At the ωB97X-D3(BJ) level, the gas-phase ligand-exchange reaction TaH$_{3}$(CH$_{3}$O)$_{2}$ + AlH$_{3}$ → TaH$_{4}$(CH$_{3}$O) + AlH$_{2}$(CH$_{3}$O) shows a length of the reacting Ta–O bond in the first reactant of 1.86 Å, a Mayer's bond order for the reacting tantalum-oxygen bond in the first-listed reactant of 1.14, a Ta partial charge in the first reactant (Hirshfeld scheme) of 0.59 e, a length of the aluminum–hydrogen bond that reacts in the second reactant of 1.59 Å, a BO_Mayer(Al–H) of the reacting bond in reactant 2 of 0.95 and a Hirshfeld atomic charge q(Al) in the second reactant of 0.49 e. At the HSE06 (partly with r2SCAN force constants) + T-matrix and Boltzmann transport level, interstitial B in wurtzite GaN (space group P63mc) (charge +1, no free-carrier scattering, 1e20 defects/cm³) (remark: the same calculation in r2SCAN missed its lab check on dopants that give free carriers; the defect's scattering is probably a little low) shows a ⟨τ$_{ph}$-def⁻¹⟩ at 1 THz of 0.089 ns⁻¹, a ⟨τ$_{ph}$-def⁻¹⟩ at 1.5 THz of 0.51 ns⁻¹, a ⟨τ$_{ph}$-def⁻¹⟩ at 2 THz of 2.0 ns⁻¹, a ⟨τ$_{ph}$-def⁻¹⟩ at 3 THz of 23 ns⁻¹, a ⟨τ$_{ph}$-def⁻¹⟩ at 4 THz of 130 ns⁻¹ and a ⟨τ$_{ph}$-def⁻¹⟩ at 6 THz of 54 ns⁻¹. At the r2SCAN+rVV10 level, initially bare Rh(100), after adsorbing 3.5 N per nm² (1.15 nm² cell) (remark: its electronic state is in doubt) shows a mean QTAIM (Bader) atomic charge of added N bonded to 4 Rh of -0.83 e and a d_N-Rh (avg.), added N bound to 4 Rh of 2.008 Å. According to r2SCAN+rVV10 with HSE06 band edges, Se incorporated on the S sublattice (Se$_{\mathrm{S}}$) in wurtzite CdS (chemical potentials referenced to the elemental phases) (remark: not checked against measurements) has a defect formation enthalpy with the Fermi energy at midgap of 0.15 eV and a stable charge state q at midgap E$_{F}$ of 0.00 e. According to rev-vdW-DF2, the Ge adatom defect in free-standing monolayer h-BN (remark: not checked against measurements) has a binding energy of the free neutral atom to the sheet (positive if bound) of 0.64 eV. At the PBEsol level, an isolated Mg adatom on single-layer MoTe$_{2}$ (unreacted on the surface) (remark: the same calculation in r2SCAN+rVV10 missed its lab check) shows an energy gain on adsorption of an isolated atom, E(slab) + E(free atom) − E(adatom/slab) of 0.39 eV. According to r2SCAN with HSE06 band edges, Bi on Zn's site in MgZn3Se4 (space group P-43m) (an ordered alloy) (remark: a further charge may be stable) has a highest stable charge q of 1 e and a lowest stable net charge of 0.00 e. According to rev-vdW-DF2, AlI$_{3}$(ads) on Ni$_{2}$Al$_{3}$(10$\bar{1}$1) with Al termination (remark: this method missed its lab check on binding energies; some starts fell apart, so it may be short-lived) has a ΔG$_{ads}$ (harmonic approximation, 200 °C, 10 Pa) of -1.58 eV, a ΔG$_{ads}$ (harmonic approximation, 300 °C, 10 Pa) of -1.31 eV and a ΔG$_{ads}$ (harmonic approximation, 400 °C, 10 Pa) of -1.05 eV. At the BEEF-vdW + harmonic transition-state theory on rescaled rev-vdW-DF2 geometries and vibrations level, out-diffusion of hydrogen at the (111) face of molybdenum (the least strongly bound of 9.7 H/nm² adsorbed atoms (5 per cell), the others staying on the surface, from its preferred site 2.15 to 4.3 Å below the surface up to its preferred site in the top 2.15 Å, without quantum tunnelling) (remark: not checked against measurements) shows a log₁₀ rate constant (s⁻¹) at 200 °C of 11.7, a log₁₀ rate constant (s⁻¹) at 300 °C of 12.0 and a log₁₀ rate constant (s⁻¹) at 400 °C of 12.2. At the r2SCAN on HSE06 geometries level, the Al–vacancy complex (Al$_{\mathrm{La}}$–V$_{\mathrm{O}}$) in hexagonal La$_{2}$O$_{3}$ (charge +1, spin 1/2, on the O site with 6 La at a mean 2.73 Å, about Cs symmetry, nucleus: La with 6 O at 2.34 to 2.77 Å, 3.89 Å from the atom with the most spin, mean of 2 alike) shows a Voronoi atomic spin population ρ of 0.153 electrons. At the r2SCAN level, a Ga atom (neighbours O at 1.87, 1.88, 2.00 and 2.08 Å; H at 1.77 Å; nearest metal Ga at 2.87 Å; 1.77 Å from the defect) at an O vacancy holding two H (charge +2; as one H on metal and a hydroxyl; the missing O was bonded to 3 Ga; nearest metals Ga at 1.8 Å, Ga at 1.8 Å, Ga at 2.3 Å, Ga at 2.9 Å and Ga at 3.3 Å) in amorphous Ga2O3 (remark: such values missed their lab check; a learned potential made the glass) shows a quadrupole interaction constant C_Q of the ⁷¹Ga nucleus of -14.8 MHz and an electric field gradient asymmetry parameter of 0.74. According to ωB97M-V//ωB97X-D3(BJ), gaseous LaEt(OH) (name: ethyl(hydroxo)lanthanum) (remark: not checked against measurements) has an adiabatic ionization energy (rearranged cation) of 4.70 eV. At the PBEsol + Landauer transport level, the (21$\bar{3}$4) twin-matrix interface in HCP hafnium (remark: the same calculation in r2SCAN missed its lab check) shows an ASR (area-specific resistance) of 2.07 fΩ m², an average reflection probability R of 53.3 % and an area-normalised Landauer conductance, G/A of 0.2578 ×10¹⁵ S/m². According to CCSD(T) with measured sublimation enthalpies and rev-vdW-DF2's formation energy of the solid, the reaction TaH3Cp2(g) + 4 SiH3Cl(g) → TaSi2(s) + 2 CpH(g) + 2 SiH2Cl2(g) + 9/2 H2(g) has a reaction enthalpy at 298 K of -0.91 eV. At the HSE06//r2SCAN+rVV10 level, the removal of one surface atom as Si(g) on 4H-SiC(000-1), with one H on each top C atom, after adsorbing 6.1 O per nm² (0.98 nm² cell) (remark: not checked against measurements; a rebuilt layer, which a real surface needn't reach; an upper bound; on the hexagonally stacked one of this polytype's two terraces; this coverage is unstable against its neighbours, or a lower structure was missed) shows an E$_{removal}$ (easiest site found, any ligands from the surface) of 9.71 eV. At the r2SCAN+rVV10 level, the band of the Hf-Cl stretch of Cl bonded to Hf (mixed with the skeletal bend at Ge bonded to four O; the lower in wavenumber of 2 such; one mode per cell) at the reacting site after the step Ge-O-H* + HfCl4 → Ge-O-HfCl3* + HCl (earlier: GeCl4 binds at O-H and loses Cl as HCl, then H2O replaces the grafted group's Cl with OH, releasing HCl (three times)) on α-cristobalite SiO$_{2}$(101) surface with 4.9 single silanol groups per nm² (1.6 nm² per periodic cell) (remark: not checked against measurements; the product may have lower forms; less sure, as it couples to atoms that were held) shows an IR intensity per cell with the field normal to the surface of 13 km/mol.